Al_3 cluster on TiN(111) with NH at 100% of the next-layer N sites, most stable flat-lying geometry by r²SCAN+rVV10 (remark: an idealized termination) -> shortest Al-Al internuclear distance in the cluster 2.89 Å, minimum distance to surface N atoms 1.92 Å, total Bader charge of the cluster 4.61 e, μ_spin(cluster), Hirshfeld 0.1 μB, metal–support adhesion energy of the whole cluster, with the free cluster held in its adsorbed shape (positive if bound) 6.73 eV
a 3-atom Al cluster on bare Si(100), with buckled dimers (p(2×2)), lowest heaped or upright form by r²SCAN+rVV10 -> shortest Al-Al internuclear distance in the cluster 2.64 Å, minimum distance to surface Si atoms 2.49 Å, total Bader charge of the cluster 2.16 e, μ_spin(cluster), Hirshfeld 0.5 μB, metal–support adhesion energy of the whole cluster, with the free cluster held in its adsorbed shape (positive if bound) 5.85 eV
a 4-atom Al cluster on hydroxylated α-Al2O3(0001), with 15.3 bridging OH per nm², lowest flat-lying form by r²SCAN+rVV10 (remark: the flat form isn't level) -> shortest Al-Al internuclear distance in the cluster 2.59 Å, minimum distance to surface O atoms 2.10 Å, total Bader charge of the cluster 0.45 e, μ_spin(cluster), Hirshfeld 0.0 μB, metal–support adhesion energy of the whole cluster, with the free cluster held in its adsorbed shape (positive if bound) 1.86 eV